Computed values

ordered InSe₀.₇₅S₀.₂₅ in Cm was studied in PET-OMAD-S+D3(BJ) (machine-learned potential) (remark: without LO-TO splitting), where its highest zone-center phonon equals 283 cm-1.

Within DFT (PBEsol), W₄Mo₃ in I4/mmm (remark: without LO-TO splitting) is found to have a highest zone-center phonon of 265 cm-1.

Pd2Ni3 in C2/m was studied in SevenNet-l3i5 (machine-learned potential) (remark: without LO-TO splitting), where its highest zone-center phonon equals 247 cm-1.

Within DFT (PBEsol), CoNiCu₂Al₆ in P3m1 (remark: without LO-TO splitting) is found to have a highest zone-center phonon of 377 cm-1.

ordered Ga₀.₂₅Al₀.₇₅As₀.₇₅Sb₀.₂₅ in Cm was studied in DFT-LDA (remark: without LO-TO splitting), where its highest zone-center phonon equals 360 cm-1.

In3GaSe4 in Pm was studied in MACE-MPA-0+D3(BJ) (machine-learned potential) (remark: without LO-TO splitting), where its highest zone-center phonon equals 252 cm-1.

Within MACE-MPA-0 (machine-learned potential), MnFeNi in P3m1 (remark: without LO-TO splitting) is found to have a highest zone-center phonon of 225 cm-1.

Within DFT (PBE), NiZnAl₂ in P2₁/m (remark: without LO-TO splitting) is found to have a highest zone-center phonon of 324 cm-1.